## LuNi4B (P6/mmm), (10-11) top surface, current along [-12-10], single crystal with fully diffuse surfaces
r²SCAN + a Boltzmann size-effect model results
remark: not checked against measurements; its bulk resistivity comes from a calculation that missed its lab check
resistivity at 295 K for a film thickness of 5 nm: 45.5 uOhm cm
resistivity at 295 K for a film thickness of 10 nm: 36.4 uOhm cm
resistivity at 295 K for a film thickness of 20 nm: 31.3 uOhm cm

## gas-phase dissociative ionization e⁻ + GaH3(thf) → GaH2(thf)⁺ + H + 2 e⁻, thf: tetrahydrofuran
CCSD(T)//ωB97X-D3(BJ) results
remark: not checked against measurements
thermodynamic energy threshold E_thr at 0 K: 8.77 eV

## m-phase HfO2(001) contacted on both sides by TaC(001), Hf atom (bonded to 5 O at 1.91 to 2.18 Å; 3.0 Å into the monoclinic HfO2(001) from the electrode's outer plane) in a stack
LAK ΔSCF on r²SCAN geometries results
remark: atoms' shifts narrowly missed their lab check; one small model of the interface; a final state screened by an electron from the metal, up to 1 eV under the poorly screened one; the oxide's binding energies are probably too high
Hf 4f binding energy relative to gas-phase HfF4 (solid referenced to the Fermi level, gas to the vacuum level): -8.37 eV

## germanium (100) surface in the 2×1 reconstruction with one hydrogen atom at each end of every dimer, etch step (*Ge)2(*GeH)GeH + H2O(g) → (*Ge)2GeH(OH) + *GeH2 (H2O breaking the Ge-Ge dimer bond), 1.28 nm² cell
RPBE//r²SCAN+rVV10 results
remark: r2SCAN+rVV10 missed its lab check on barriers
E(TS) − E(adsorbed reactants): 1.25 eV
transition-state energy minus the sum of the isolated reactant energies: 1.34 eV
backward activation energy E_a,b: 0.88 eV
overall reaction barrier, taken as the greatest climb from any state to one after it: 1.34 eV

## β-ZrF4(100) plus one ZrF4 formula unit, ligand transfer F* + SiCl4 → Cl* + SiFCl3, which hands Cl to the added Zr atom (originally bonded to 6 F), 1.54 nm² cell
rev-vdW-DF2//r²SCAN+rVV10 results
remark: not checked against measurements
reactant adsorption energy before reaction (negative means binding): -0.34 eV
E_rxn, isolated reactants to isolated products: -0.19 eV
ΔE_rxn (separated reactants → adsorbed products, before desorption): -0.51 eV
E_des(product): 0.33 eV

## the gas-phase dissociation SiH2F2 → SiH2F + F
ωB97M-V//ωB97X-D3(BJ) results
remark: not checked against measurements
bond dissociation energy at 0 K: 6.82 eV

## isolated Rh adatom on two pseudomorphic Co layers grown on Rh(111)
transition-state theory on PBEsol results
remark: not checked against measurements; it's partly embedded in the top layer; the added element's arrangement is assumed; the prefactor is assumed, and may be tenfold off
site-exchange rate per path with a top-layer atom, 25 °C: 16000 s⁻¹
site-exchange rate per path with a top-layer atom, 100 °C: 1.1e+06 s⁻¹
site-exchange rate per path with a top-layer atom, 250 °C: 1.4e+08 s⁻¹
site-exchange rate per path with a top-layer atom, 400 °C: 2.2e+09 s⁻¹

## F-terminated α-Al2O3(0001) (10.2 F/nm²), top Al atom (originally bonded to 3 F and 3 O) carrying 1 NH3, in a rebuilt form of the surface, 1.37 nm² cell
r²SCAN+rVV10 results
remark: a state may be metastable; the starting site has a lower form; the surface has many rebuilt forms, and lower ones may exist
atomic charge of Al from Bader analysis: 2.60 e
total Bader charge on the ligands: 0.06 e
outward displacement of the Al atom: -0.05 angstrom
shortest Al–surface bond length: 1.79 angstrom
remaining surface coordination of the Al atom, ligands excluded: 5

## surface reaction SiHBr3(a) → SiBr3(a) + H(a) on the Si termination of hexagonal MoSi2(10-11)
optB88-vdW//rev-vdW-DF2 results
remark: not checked against measurements; the surface itself rearranges
reaction energy for separately adsorbed reactants and products: -0.73 eV

## polar orthorhombic HfO2 (space group 29) with cation-site Y at 6.25% and compensating O vacancies on 1.56% of the O sublattice, stress-free, one quasi-random Hf30Y2O63 cell, uniform polarization reversal through the tetragonal structure
HSE06 on r²SCAN+rVV10 geometries results
remark: not checked against measurements; the tetragonal structure is distorted
polarization reversal barrier: 61.0 meV per formula unit

## amorphous In-Zn-O with In:Zn = 1:3, Zn atom (bonded to 4 O; 2.38 Å from the defect) at interstitial H (charge -1; as a hydroxyl; nearest metals Zn at 2.2 Å, Zn at 2.4 Å, Zn at 2.4 Å, Zn at 2.4 Å and Zn at 2.4 Å)
r²SCAN results
remark: such values missed their lab check; a learned potential made the glass; it may ionize in a larger cell; metals trap two of the electrons, and in HSE06 such forms are almost never as stable as charge +1
⁶⁷Zn quadrupolar coupling constant C_Q: -18.8 MHz
asymmetry parameter of the nuclear quadrupole interaction: 0.63

## amorphous WO3 with 4.1 OH per nm² (a model of tungsten's native oxide), reaction O-H* + HfCp2Me2 → O-Hf(C5H5)2Me* + CH4 (HfCp2Me2 = bis(cyclopentadienyl)dimethylhafnium), 1.46 nm² cell, gas at 10 Pa
transition-state theory on optB88-vdW//r²SCAN+rVV10 results
remark: not checked against measurements; one patch of a glass that a learned potential made
E_a for desorption of the gaseous product (Arrhenius, 250 °C): 0.20 eV
decadic logarithm of the rate constant for release of the gaseous product from the surface in s⁻¹ at 250 °C: 10.8